gaseous As(NEt2)2(OH), name: bis(diethylamino)(hydroxy)arsine
functional: B2GP-PLYP-D3(BJ)//ωB97X-D3(BJ)
remark: not checked against measurements
vertical ionization potential: 7.70 eV
ionization energy (adiabatic): 7.18 eV

gaseous BMe3(thf), name: trimethyl(tetrahydrofuran)boron
functional: ωB97M-V//ωB97X-D3(BJ)
remark: not checked against measurements
vertical ionization potential: 9.41 eV
ionization energy (adiabatic): 7.97 eV

gaseous Mg(OH)(acac), name: (acetylacetonato)(hydroxo)magnesium
functional: ωB97M-V//ωB97X-D3(BJ)
remark: not checked against measurements
vertical ionization potential: 8.95 eV
ionization energy (adiabatic): 8.51 eV
adiabatic electron affinity (AEA): 0.25 eV
anion vertical detachment energy: 0.55 eV

gaseous TaCl4(NiPr2), name: tetrachloro(diisopropylamido)tantalum
functional: B2GP-PLYP-D3(BJ)//ωB97X-D3(BJ)
remark: not checked against measurements
vertical ionization potential: 9.20 eV
E(neutral) − E(anion) with both at the neutral equilibrium geometry: 1.49 eV
adiabatic electron affinity (AEA): 1.76 eV
anion vertical detachment energy: 1.96 eV